cubic InBH4 (space group F-43m) | r2SCAN | energy of formation: 0.02 eV/atom